Calculated properties

a zero-bias junction of FE ZrO2(001) (Pca2_1) with Zr-terminated ZrB2(0001) on both sides (8 cation planes thick, AlB2-type ZrB2 strained to fit the film, abrupt single-domain model, polarization counted from cubic fluorite, at the interface that the polarization points away from) was studied in r²SCAN+rVV10 (remark: not checked against measurements; the film became distorted at an interface), where its areal density of contacts between oxygen in the film and zirconium in the electrode equals 22.5 per nm², its d_min(O_film–Zr_electrode) equals 2.20 Å, its mean interfacial bond length between film O and electrode Zr equals 2.29 Å, its surface density of atomic contacts between the film's zirconium and the electrode's zirconium equals 27.5 per nm², its nearest film zirconium to electrode zirconium distance equals 3.14 Å and its average zirconium–zirconium contact distance between the film and the electrode equals 3.63 Å.

Within HSE06, Pt replacing C in Si2CN4 (silicon carbodiimide nitride) (Aea2) (atoms exchanged with reservoirs of the pure elements) (remark: a hybrid suits this metal reservoir poorly; not checked against measurements) is found to have a midgap formation energy of 4.93 eV, a q minimizing the formation energy E_f(q) at EF = Eg/2 above the VBM of 0.00 e, an E_f(q = +1, EF = E_VBM) of 4.55 eV, an E_f(q = 0, EF = E_VBM) of 4.93 eV, an E_f(q = -1, EF = E_VBM) of 8.02 eV and an E_f(q = -2, EF = E_VBM) of 11.89 eV.

One CO molecule in GeSe2 glass (most stable site in a single supercell, center 3.63 Å from the nearest unperturbed host atom, shortest guest–host distance d(C–Se) = 3.45 Å) was studied in rev-vdW-DF2 on r²SCAN+rVV10 geometries (remark: not checked against measurements; a learned potential made the glass), where its insertion energy (from the gas phase, negative when bound) equals -0.27 eV.

Within PBEsol on HSE06 geometries, a complex of interstitial Ga and Mg replacing Ga in β-gallium oxide (C2/m) (charge +1, spin 1/2, on the Ga site with 6 O at a mean 2.00 Å, about C1 symmetry, nucleus: O with 2 Ga at 1.82 Å and 1 Mg at 2.05 Å, 2.92 Å from the atom with the most spin) (remark: this charge is never the stable one) is found to have a ¹⁷O Fermi contact term of -67.9 MHz, an A_dip(¹⁷O) (A∥ = A_iso + 2A_dip) of -12.1 MHz, an electric quadrupole interaction constant eQV_zz/h of O-17 of 4.60 MHz and a site spin magnetisation (Voronoi-cell integration) of 0.083 electrons.

Sc3OsC4 (Immm) was studied in GGA-PBEsol (remark: not checked against measurements; the phonons aren't converged; the lattice has imaginary phonons at 295 K in one or more functionals), where its a-axis ρ₀λ figure of merit in the constant-mean-free-path approximation equals 26.6 ×10⁻¹⁶ Ω m², its ρ₀λ product along b (constant mean free path approximation) equals 8.58 ×10⁻¹⁶ Ω m², its ρλ along the c axis at constant λ equals 41.4 ×10⁻¹⁶ Ω m² and its directionally averaged resistivity–mean free path product, constant-λ approximation equals 16.8 ×10⁻¹⁶ Ω m².

A gain peak (mostly the C-C stretch of CH3 bonded to C) in the infrared difference spectrum (after less before, reacting groups only, field normal to the surface, 20 cm-1 line width) of the step Cu(acac)2 → Cu(acac)* + acac* on clean Ru(0001) surface (simulation cell of 1.0 nm²) was studied in r²SCAN+rVV10 (remark: not checked against measurements; the product may have lower forms), where its increase in infrared intensity per cell (equivalent single line of the same height) equals 20 km/mol.

Within PBEsol on r²SCAN geometries, one impact of a neutral 25 eV Ar atom on hydroxylated monoclinic HfO2(-111) with 2.3 terminal OH and 2.3 bridging OH per nm², after 4.6 exchanges per nm² of OH for Cl (impinging normally, impact parameters 0.71 Å (Cl, 1.5 Å above the top) and 0.86 Å (Hf, 0.8 Å below the top), slab 0 K) (remark: not checked against measurements; an atom too slow to escape was removed all the same; one trajectory, not a mean) is found to have a post-impact energy of the relaxed slab and all species leaving it, kinetic energy excluded, with respect to the original slab and the isolated projectile of 5.27 eV.

Within r²SCAN+rVV10, an F atom (bonded to 2 Al of the surface) of reacted CF2 (split into C (on Al and N) and 2 × F (on Al)) on AlN(0001) with 75% F coverage relative to the top-layer Al sites (θ = 1.00 nm⁻²) (remark: the slab has an unscreened polarization field; other products may be lower) is found to have a distance from F to the nearest surface Al atom of 1.81 Å, a d_max(F–Al) to the surface of 1.87 Å and a height above the topmost non-hydrogen atom of the adsorbate-free surface of -2.6 Å.

Within HSE06 ΔSCF, an Al atom (bonded to 1 H at 1.61 Å and 3 O at 1.71 to 1.80 Å; bonded to the added H; 4.3 Å into the amorphous Al2O3 from the interface at the Ga face (0001) of GaN) at interstitial H (charge -1; 3.3 Å into the amorphous Al2O3 from the interface at the Ga face (0001) of GaN) in a stack of (0001) GaN capped with Al2O3 (remark: atoms' shifts narrowly missed their lab check; one small model of the interface; the glass has partly ordered; includes a wider rearrangement of the stack; the frozen core made Al's shifts 12% off in test molecules) is found to have an Al 2p BE shift (reference: mean peak position inside the amorphous Al2O3, defect absent) of -0.16 eV.

Within r²SCAN, a Ga atom (with a share of the trapped electrons; neighbours O at 1.88, 1.90 and 1.91 Å; nearest metal Ga at 2.44 Å; 2.62 Å from the defect) at an O vacancy holding one H (charge -1; as H on metal; the missing O was bonded to 1 In, 2 Ga and 1 Zn; nearest metals Ga at 1.7 Å, Zn at 2.1 Å, In at 2.3 Å, Ga at 2.6 Å and Ga at 3.4 Å) in a-InGaZnO (In:Ga:Zn = 1:4:1) (remark: a learned potential made the glass; metals trap two of the electrons, and in HSE06 such forms are almost never as stable as charge +1; includes a lasting rearrangement of the glass) is found to have a sphere-projected s population difference for the same atom (defective minus defect-free) of 0.17.

An O atom (bonded to H and C, and to Zr of the surface; donating an H bond to O) of intact adsorbed CF3COOH on clean m-ZrO2(-111) (θ = 0.75 nm⁻²) was studied in HSE06 ΔSCF on r²SCAN+rVV10 geometries (remark: not checked against measurements; at best metastable, as a reacted form is lower; a bond of the surface opens), where its O 1s BE shift (ref. O bound to H and C in CF3COOH gas) equals -3.41 eV.

A complex of Si replacing B and Be replacing B in h-boron nitride (at the measured lattice, charge -1, spin 1/2, about C1 symmetry, nucleus: N with 1 B at 1.40 Å, 1 Be at 1.57 Å and 1 Si at 1.66 Å, 1.66 Å from the atom with the most spin) was studied in HSE06 (remark: this charge is never the stable one), where its spin-up minus spin-down p occupation in the atom's PAW sphere equals 0.064 electrons.

gaseous CoH2F (name: fluorodihydridocobalt) was studied in binary-encounter-Bethe (BEB) theory on G0W0 levels//ωB97X-D3(BJ) (remark: not checked against measurements; a ground state's spin is unsure; a species has a lower, rearranged form), where its Maxwell-averaged electron ionisation rate coefficient ⟨σv⟩ at Te = 2 eV equals 9.7e-17 m³/s, its Maxwell-averaged electron ionisation rate coefficient ⟨σv⟩ at Te = 3 eV equals 9.1e-16 m³/s, its Maxwell-averaged electron ionisation rate coefficient ⟨σv⟩ at Te = 5 eV equals 6.5e-15 m³/s and its Maxwell-averaged electron ionisation rate coefficient ⟨σv⟩ at Te = 10 eV equals 3.6e-14 m³/s.

P replacing Al in B3 aluminum arsenide (charge state q = 0) was studied in r²SCAN + T-matrix (remark: not checked against measurements), where its f_res,min from the phonon scattering phase shifts, sharp or broad resonance equals 2.0 THz.

Within HSE06, Mg on Al's site next to N on O's site in alpha-Al2O3 (R-3c) (charge 0, spin 1, about C1 symmetry) is found to have a summed spin population Σρ(Al) of 0.02 electrons, a summed spin population Σρ(Mg) of 0.02 electrons, a summed spin population Σρ(N) of 1.59 electrons and a summed spin population Σρ(O) of 0.37 electrons.

A surface O atom (bonded to 2 Zn, and to Zn of the adsorbate; 0.2 Å above the adsorbate-free surface's top heavy atom) beside the adsorbed product of the step O-ZnMe* + H2O → O-Zn(OH)* + CH4 (earlier: ZnMe2 binds at O-H and loses Me as CH4) on (0001) face of wurtzite-structure ZnO after hydroxylation, carrying 5.6 OH bridges per nm² (θ = 0.92 nm⁻²) was studied in r²SCAN+rVV10 (remark: the slab has an unscreened polarization field; the product may have lower forms), where its shortest O–Zn bond equals 2.03 Å, its distance from O to its farthest bonded Zn neighbor equals 2.05 Å and its substrate–adsorbate bond distance d(O–Zn) equals 1.85 Å.

A complex of a vacant P site and N replacing P in zinc blende indium phosphide (charge +1, C1 symmetry, atom: the defect's N, with 4 In as neighbours) was studied in r²SCAN (remark: the structure may be metastable in r2SCAN), where its Einstein wavenumber ν̃_E in the stiffest direction with the remaining atoms held fixed equals 475 cm-1, its single-atom vibrational frequency along the axis of intermediate stiffness with all other atoms frozen equals 414 cm-1 and its Einstein wavenumber along the softest principal axis (all other atoms fixed) equals 386 cm-1.

Within PBEsol (partly with r²SCAN force constants) + T-matrix and Boltzmann transport, W replacing Ga in zinc blende gallium antimonide (charge state +1, 2 unpaired electrons, free-carrier scattering neglected, defect concentration 1 × 10²⁰ cm⁻³) (remark: the same calculation in r2SCAN missed its lab check on dopants that give free carriers; the defect's scattering is probably a little low; leaves out scattering by the defect's spin or reorientation; the host's gap nearly or wholly closes in this functional) is found to have a drop in κ_lat at T = 300 K of 52 % and a defect contribution to the thermal resistivity at 300 K of 36 m K/kW.

Within LAK on r²SCAN geometries, an O atom (bonded to 3 Ga; 2.49 Å from the defect) at an O vacancy holding one H (charge +1; as H on metal; the missing O was bonded to 2 In and 1 Ga; nearest metals Ga at 1.9 Å, In at 2.1 Å, In at 2.4 Å, Ga at 3.0 Å and In at 3.1 Å) in amorphous oxide of In and Ga in the atomic ratio 2:1 (remark: such values missed their lab check; a learned potential made the glass) is found to have a ¹⁷O quadrupolar coupling constant C_Q of 5.27 MHz.

Within HSE06 ΔSCF on r²SCAN+rVV10 geometries, a C atom (in a molecule with no bond to the surface; bonded to 2 F and 2 C; one of 4 alike) of intact adsorbed octafluorocyclobutane on clean amorphous InGaZnO4 (θ = 0.86 nm⁻²) (remark: its lab check passed, but had no case like this; one small patch, and a learned potential made the glass) is found to have a C 1s binding energy (referenced to the vacuum level of the adsorbate-free surface, calibrated to one measured line) of 296.68 eV.

Hf on In's site next to a vacancy of O in bixbyite In2O3 (Ia-3) (on the In site with 6 O neighbours at a mean 2.19 Å, net spin 1 μB at charge +2 and 0 μB at charge +1) was studied in DD-r²SCAN (remark: the pair isn't bound at some charges; such values missed their lab check), where its vertical photoionisation energy for electron release from charge state +1 equals 1.47 eV.

the reaction Mo(CH2CHCH2)Cp(CO)2(g) + 1/5 NH3(g) → Mo(s) + 13/5 CH2CCH2(g) + 1/5 HCN(g) + 2 CO(g) was studied in ωB97M(2) with measured sublimation enthalpies (remark: the same calculation in ωB97M-V missed its lab check), where its ΔHr at 298 K equals 5.08 eV.

A freestanding (001) thin film (t = 1.1 nm) of ZrSi2 (zirconium disilicide) (Cmcm) (number of atomic layers: 6, T: 300 K, transport axis: [100]) was studied in r²SCAN (remark: not checked against measurements), where its ballistic conductance per unit width for a Fermi level shift of -0.2 eV equals 5.97 G₀/nm, its ballistic conductance per unit width for a Fermi level shift of -0.1 eV equals 5.46 G₀/nm, its ballistic conductance per unit width for a Fermi level shift of +0.1 eV equals 5.02 G₀/nm and its ballistic conductance per unit width for a Fermi level shift of +0.2 eV equals 4.46 G₀/nm.

InMe3 adsorbed on amorphous Ta2O5 with 4.7 OH per nm² (coverage 0.79 per nm², intact) was studied in r²SCAN+rVV10 (remark: partly dissociated, with a bond stretched by over 18%; distant slab atoms move, so it may depend on the cell's size; one small patch, and a learned potential made the glass; the surface is metastable, as it has a lower form), where its net QTAIM charge of the adsorbate equals 0.20 e and its vacuum energy level shift on adsorption equals -0.11 eV.

A Zn atom (with a share of the trapped electrons; neighbours O at 1.95, 2.01 and 2.07 Å; nearest metal Ga at 2.41 Å; 1.89 Å from the defect) at an O vacancy holding one H (charge -1; as H on metal; the missing O was bonded to 1 In, 1 Ga and 1 Zn; nearest metals Ga at 1.8 Å, Zn at 1.9 Å, Zn at 2.5 Å, In at 2.7 Å and Ga at 3.6 Å) in amorphous In-Ga-Zn oxide (In:Ga:Zn = 2:1:2) was studied in r²SCAN (remark: such values missed their lab check; a learned potential made the glass; it may ionize in a larger cell; metals trap two of the electrons, and in HSE06 such forms are almost never as stable as charge +1), where its electric quadrupole interaction constant C_Q(⁶⁷Zn) equals -19.0 MHz and its quadrupolar asymmetry parameter ηQ equals 0.52.

A complex of Mg replacing Si and B replacing Si in 4H-silicon carbide (P63mc) (4H polytype, charge -2, C1 symmetry, local vibrational mode: the 3rd highest of 3, mostly of atoms other than the defect's B, in a phonon gap) was studied in HSE06 at r²SCAN's lattice (remark: its lab check passed, but had no case like this), where its harm. freq. equals 663 cm-1.

An O atom (of a hydroxyl; neighbours Ga at 1.88 Å (which has 4 O), Ga at 1.90 Å (4 O); H at 1.003 Å; 1.0 Å from the defect) at interstitial H (charge +1; as a hydroxyl; nearest metals Ga at 2.4 Å, Ga at 2.5 Å, Zn at 2.8 Å, Zn at 2.8 Å and Ga at 3.0 Å) in amorphous oxide of Ga and Zn in the atomic ratio 1:1 was studied in r²SCAN with half a core hole (remark: such values missed their lab check; a learned potential made the glass), where its E_onset(with defect) − E_onset(without defect) for the same atom's O K-edge absorption equals 2.59 eV and its O K-edge NEXAFS centroid shift referenced to the same atom without the defect equals 1.60 eV.

A Si atom (in H6NSi3; bonded to 2 H and N, and to N of the surface; Si-N 1.76 Å, Si-surface N 1.78 Å; one of 2 alike) of reacted trisilylamine (split into H6NSi3 (on N and Si) and 3 × H (on Si)) on bare β-Si3N4(0001) (coverage 0.67 per nm²) was studied in PBEsol ΔSCF on r²SCAN+rVV10 geometries (remark: not checked against measurements; the surface is metastable, as it has a lower form; other products may be lower), where its Si 2p3/2 core-electron binding energy shift (ΔCEBE) relative to Si attached to 3 H and N in an isolated SiH3(NSi2H6) molecule equals 0.22 eV.

Within r²SCAN molecular dynamics, the recoil ejection of TiH from the surface of initially bare TiN(100), then modified (added H: 1.4 per nm²) (kick along the outward normal to the group TiH as a whole, which has 5 Ti-N bonds to the surface and whose Ti lies 1.75 Å below the highest atom, 0.71 nm² cell at 0 K, one trajectory after a recoil of 8.95 eV) is found to have a net potential-energy increase ΔEp after 8.8 fs of 0.79 eV, a net potential-energy increase ΔEp after 19.3 fs of 2.71 eV, a net potential-energy increase ΔEp after 29.8 fs of 4.72 eV, a net potential-energy increase ΔEp after 43.3 fs of 5.97 eV, a net potential-energy increase ΔEp after 62.8 fs of 7.14 eV and a net potential-energy increase ΔEp after 88.3 fs of 7.81 eV.

Within r²SCAN, a complex of the H interstitial and Zr replacing Y in cubic yttrium oxide (Ia-3) (net charge 0, on the yttrium lattice site with 6 Y–O bonds of 2.28 Å) is found to have a Bader effective charge of an individual Y atom at a distance of 3.4 Å from the defect center of 2.20 e, a Bader effective charge of an individual O atom at a distance of 3.6 Å from the defect center of -1.44 e, a Bader effective charge of an individual O atom at a distance of 3.8 Å from the defect center of -1.45 e, a Bader effective charge of an individual O atom at a distance of 4.1 Å from the defect center of -1.45 e, a Bader effective charge of an individual O atom at a distance of 4.2 Å from the defect center of -1.45 e and a Bader effective charge of an individual Y atom at a distance of 4.4 Å from the defect center of 2.20 e.

Within HSE06//r²SCAN+rVV10, the removal of one surface atom as GaF3(g) on GaN(0001), with three F for every four top Ga atoms, after adsorbing 1.0 HF per nm² (1.05 nm² cell) (remark: not checked against measurements; an upper bound; the polar slab has an unscreened field) is found to have a removal energy at the easiest site found, with any ligands taken from the surface of 4.91 eV.

The ligand transfer F* + AlH(CH3)2 → H* + AlF(CH3)2, which hands H to a top Al atom (originally bonded to 4 F and 2 O) on glassy AlOF (cell area 1.39 nm²) was studied in r²SCAN+rVV10 (remark: one site of one small amorphous model; the saddle may be that of another motion; the starting site has a lower form), where its ZPE correction to the activation energy from the adsorbed state equals -0.08 eV and its difference in zero-point vibrational energy between the transition state and the separated reactants equals 0.03 eV.